Simulation summary

[PET-OMat-S (machine-learned potential)] Y2TiNbGe2 [P-4m2]: second-order elastic constant C44 = 51.72 GPa, νH = 0.285, longitudinal wave velocity of the polycrystalline aggregate = 4.881 km/s, shear sound speed (polycrystalline) = 2.678 km/s, Debye temperature from elastic constants = 321.1 K
[PBEsol] LaYCuZn intermetallic [F4̄3m, no. 216]: Debye temperature from elastic constants = 239.4 K
[PBEsol+D3(BJ)+SOC] HfTeF₂ [R3m, no. 160] (remark: without LO-TO splitting): maximum zone-center phonon frequency (no LO-TO splitting) = 507 1/cm
[HISS] SrThF6 [Fm-3m] (remark: without LO-TO splitting): maximum zone-center phonon frequency (no LO-TO splitting) = 567 1/cm
[SCAN] PdTe₃Se₂ [P2/m, no. 10] (remark: doubtful: it includes the strain energy of another functional's geometry): ΔH_mix relative to PdTe₅ (P2/m) and PdSe₅ (P2/m) = -35.71 meV atom⁻¹
[HISS] VTaAl6 [P4/mmm]: calculated band gap = 0.00 eV
[PBEsol] CaSn₂ intermetallic [Cmcm, no. 63] (remark: doubtful): N(E) within ~0.2 eV of EF = 0.611 states/eV per atom
[optB88-vdW] ordered Ru₂ZnSn₀.₅Ge₀.₅ [P4/mmm, no. 123]: N(E) within ~0.2 eV of EF = 1.055 states/eV per atom